At the PBE+D3(BJ) level, a nanosheet of monoclinic PtSSe in P2₁/m (3-layer slab) shows an electron affinity χ of 4.74 eV.